First-principles data

We ran DFT-r2SCAN on GaB in P-3 and found that its density is 5.38 g/cm³, its energy above competing phases is 309 meV/atom, its cohesive energy is 4.21 eV/atom and its states at Fermi level is 0.23 per eV per atom.

We ran r2SCAN+DMFT at 600 K with a fixed double counting on Y2Mn3Si in R-3m, no. 166 (double counting: fixed, kelvin: 600) and found that its magnetic ions' share of the states at the poorer edge of the gap by DMFT, taken as 0 if there is no gap or a wide band sets it is 0.00 %.

We ran DFT-r2SCAN on Ta7Si in P63/mmc, no. 194 and found that its energy of formation is -0.06 eV per atom.

We ran r2SCAN+rVV10 on Cu6InP3 in P4/mmm, no. 123 and found that its volume is 15.4 Å³ per atom.

When Ca3NiSi6 in R-3m is calculated with DFT-r2SCAN, the density is 2.76 g/cm³ and the states at Fermi level is 0.181 per eV per atom.

When Al4Mo6O15 in R-3c, no. 167 is calculated with r2SCAN+U, the Young's modulus is 257 GPa.

We ran DFT-r2SCAN on ScAlTiO5 in P4/nmm, no. 129 and found that its calculated least direct gap is 1.72 eV.

When Be4Co3Al5O16 in Pm, no. 6 is calculated with r2SCAN+U, the net moment is 0.00 μB per atom.

We ran r2SCAN+U on VSbF8 in P-1, no. 2 (remark: the magnetic order is undecided) and found that its net moment is 0.20 μB per atom.

We ran DFT-r2SCAN on AlHfVO6 in P21/m, no. 11 and found that its density is 5.42 g/cm³, its energy above competing phases is 79 meV/atom and its cohesive energy is 6.61 eV/atom.

When LaFe2CAs in Cmcm, no. 63 (double counting: fixed, bands: pbesol, kelvin: 600) is calculated with PBEsol+DMFT at 600 K with a fixed double counting, paramagnetic, the paramagnet's gap by DMFT is 0.0 eV, the mass enhancement by DMFT is 1.90, the electronic heat capacity coefficient γ by DMFT, per formula unit is 17.2 mJ/(mol K²), the paramagnet's largest lasting local moment along one axis by DMFT is 0.70 μB and the largest instantaneous local moment along one axis by DMFT is 1.94 μB.

When Ca2Ag2SiO5 in C2/m, no. 12 is calculated with DFT-r2SCAN, the net moment is 0.00 μB per atom.

We ran DFT-HSE06 on HgBH3Te in I-4 and found that its calculated least direct gap is 2.98 eV.

We ran DFT-r2SCAN on MnAu6Zn in Cmce, no. 64 and found that its energy of formation is -0.18 eV per atom.

When AuGaSiO5 in Cm, no. 8 is calculated with DFT-r2SCAN, the density is 5.13 g/cm³, the energy above competing phases is 101 meV/atom and the cohesive energy is 4.87 eV/atom.

When Cs4MnFe3O8 in P42/m, no. 84 is calculated with DFT-HSE06, the energy of formation is -1.65 eV per atom.